Simulation summary

r2SCAN gives ScTiCu4GaAl [P4/mmm] an Al NQCC (absolute value) of 0.409 MHz and a highest Al NQR frequency of 0.123 MHz.